1. thortveitite-type Mg2As2O7 in C2/m: DFT-PBEsol mean electron mass 0.40 m_e